Computed values

Formula  Space group  Case  Functional  Remark  Result
alpha-quartz silicon dioxide  -  P_Si-V_O complex, net magnetization 1 μB (q = +2), 0 μB (q = +1), metastable geometry for q = +1  DD-r2SCAN  such values missed their lab check  vertical optical emission energy, conduction band to defect, charge +2 before capture 4.82 eV; vertical photoionization energy for electron emission from charge state +1 8.80 eV; vertical PL energy, valence band hole captured by the defect at q = +1 1.78 eV; vertical optical ionization energy, hole to the valence band, initial charge state +2 5.76 eV
monoclinic hafnia  -  point defect C_i, net magnetization 1 μB (q = -3), 0 μB (q = -4), metastable geometry for q = -4  DD-r2SCAN  one charge is never the lowest (negative U); the same atoms are lower as another defect; such values missed their lab check  vertical optical emission energy, conduction band to defect, charge -3 before capture 0.23 eV; vertical photoionization energy for electron emission from charge state -4 3.18 eV
silicon-I  -  Pt_Si-Sn_Si complex, total magnetic moment 0 μB for q = +2 and 1 μB for q = +1  r²SCAN  one charge would lose its carrier to a band; such energies were too low in their lab check  vertical optical emission energy, conduction band to defect, charge +2 before capture 0.76 eV
β-Si3N4  P63/m  Re on Si's site, net spin 2 μB at charge +1 and 1 μB at charge 0  HSE06  such energies were too low in their lab check  vertical optical emission energy, conduction band to defect, charge +1 before capture 2.99 eV; vertical photoionization energy for electron emission from charge state 0 4.23 eV; vertical PL energy, valence band hole captured by the defect at q = 0 1.54 eV; vertical optical ionization energy, hole to the valence band, initial charge state +1 2.78 eV
4H-SiC  P63mc  F on C's site next to a vacancy of Si, on the hexagonal site of C and the quasi-cubic site of Si, net spin 1 μB at charge 0 and 0 μB at charge -1  r²SCAN  such energies were too low in their lab check  vertical optical emission energy, conduction band to defect, charge 0 before capture 0.58 eV; vertical photoionization energy for electron emission from charge state -1 1.18 eV; vertical PL energy, valence band hole captured by the defect at q = -1 1.43 eV; vertical optical ionization energy, hole to the valence band, initial charge state 0 2.03 eV
hafnon (hafnium orthosilicate)  -  point defect P_Si, total magnetic moment 1 μB for q = 0 and 0 μB for q = -1  HSE06  one charge is never the lowest (negative U); it has rearranged away from the named sites; such energies were too low in their lab check  vertical optical emission energy, conduction band to defect, charge 0 before capture 0.13 eV; vertical photoionization energy for electron emission from charge state -1 5.48 eV; vertical PL energy, valence band hole captured by the defect at q = -1 1.76 eV; vertical optical ionization energy, hole to the valence band, initial charge state 0 7.11 eV
wurtzite gallium(III) nitride  -  point defect Mo_i, net magnetization 2 μB (q = +4), 3 μB (q = +3), metastable geometry for q = +4  HISS  an unsure charge correction; such values missed their lab check  vertical optical emission energy, conduction band to defect, charge +4 before capture 2.56 eV; vertical optical ionization energy, hole to the valence band, initial charge state +4 1.50 eV
monoclinic ZrO2  P21/c  Si on Zr's site, net spin 1 μB at charge +1 and 0 μB at charge 0, in a metastable form at charge 0  DD-r2SCAN  it has rearranged away from the named sites; the host also self-traps holes; such values missed their lab check  vertical PL energy, valence band hole captured by the defect at q = 0 0.11 eV; vertical optical ionization energy, hole to the valence band, initial charge state +1 3.03 eV